missing Ge atom close to the GeO₂/Ge(001) heterointerface, d = 2.1 Å into Ge from interface 1, 4 bonded Ge neighbours; HSE06 (remark: one site in one model; a metastable level; includes a wider rearrangement of the stack; its rebonding leaves an atom further out short of a bond; not converged with the cell's size; this method missed its lab check; includes rebonding); vertical level above valence band of Ge (charge -4 to -3): 0.39 eV; relaxation energy after the vertical transition (charge -4 to -3): 0.26 eV; mass-weighted displacement ΔQ between the charge states (-3/-4): 15.9 amu^½ Å
amorphous indium gallium zinc oxide with an atomic ratio of In:Ga:Zn = 2:3:1, O atom (neighbours Ga at 1.86 Å (which has 5 O), Ga at 1.90 Å (4 O), In at 2.12 Å (6 O)), pristine, quenched model 6, 1 eV broadening, energies calibrated against the measured ZnO peak; r2SCAN with a full core hole (remark: such values missed their lab check; a learned potential made the glass); onset of the O K-edge absorption (where the cross-section reaches 0.25 Mb): 531.88 eV; centroid of the O K-edge absorption (over 528 to 548 eV): 538.79 eV; peak energy of the O K-edge absorption (1st of 3 peaks): 533.9 eV; peak energy of the O K-edge absorption (2nd of 3 peaks): 538.7 eV; peak energy of the O K-edge absorption (3rd of 3 peaks): 542.7 eV
4H-SiC(0001), with one H on each top Si atom, etch step (*C)Si(OH)3 + H2O(g) → *CH + Si(OH)4(g) (H2O breaking the last Si-C back bond; once the site has reacted with 2 H2O), 0.98 nm² cell; rev-vdW-DF2//r2SCAN+rVV10 (remark: not checked against measurements; on the hexagonally stacked one of this polytype's two terraces); adsorption energy before reaction (negative if bound): -0.54 eV
amorphous indium gallium zinc oxide with an atomic ratio of In:Ga:Zn = 1:4:1, Zn atom (bonded to 4 O; 3.66 Å from the defect) at interstitial H (charge -1; as H on metal; nearest metals Ga at 1.7 Å, Zn at 1.9 Å, Zn at 2.6 Å, Ga at 3.1 Å and Ga at 3.3 Å); LAK on r2SCAN geometries (remark: such values missed their lab check; a learned potential made the glass; usually not the lowest form at this charge); quadrupole coupling C_Q of ⁶⁷Zn: 21.7 MHz
m-hafnia, defect pair of a substitutional magnesium impurity at the hafnium site and a substitutional tungsten impurity at the hafnium site, q = +1, S = 1/2, approximately C1 symmetry; DD-PBE0 on HSE06 geometries (remark: this charge is never the stable one); net spin on all the Hf atoms: -0.02 electrons; net spin on all the Mg atoms: 0.00 electrons; net spin on all the O atoms: 1.03 electrons; net spin on all the W atoms: 0.00 electrons
pristine Al(100) after an uptake of 6.3 O atoms nm⁻², recoil ejection of O from the surface, outermost surface O, 3-fold coordinated to Al, kicked straight out along the normal, lateral cell area 1.27 nm², 0 K; r²SCAN; mean length of its O-Al bonds to the surface (before the kick): 1.87 Å; Bader charge of the kicked O (before the kick): -1.72 e; mean Bader charge of the Al bonded to it (before the kick): 1.79 e
amorphous In-Ga oxide (In:Ga = 1:1), O atom (bonded to 1 In and 2 Ga; 2.55 Å from the defect) at an O vacancy with one H 3.2 Å away (charge -1; as H on metal; the missing O was bonded to 3 In and 1 Ga; the metals nearest to the vacant site are Ga at 1.7 Å, In at 1.8 Å, In at 2.5 Å, Ga at 3.6 Å and Ga at 3.7 Å); HSE06 on r2SCAN geometries (remark: such values missed their lab check; a learned potential made the glass; metals trap two of the electrons, and in HSE06 such forms are almost never as stable as charge +1); quadrupole coupling C_Q of ¹⁷O: 4.71 MHz
antimonselite (antimony triselenide), substitutional tantalum impurity at the antimony site, Wyckoff position 4c, coordinated by 5 Se at an average distance of 2.84 Å; HSE06 (remark: spin-orbit coupling matters here, and is left out; less sure for a partly filled d or f shell); transition level above valence band (+2/+1): 1.05 eV; transition level below conduction band (+2/+1): 0.40 eV